Computed values

compound & space group & case & functional & result \\
\hline
4Hb-TaS$_{2}$ & - & - & LDA & N(E) within ~0.4 eV of E$_{F}$ 0.524 states/eV per atom \\
Ir$_{2}$HfMg & P4/mmm & Cd incorporated on the Mg sublattice, 1 in 8 & PBEsol & substitutional energy 0.98 eV \\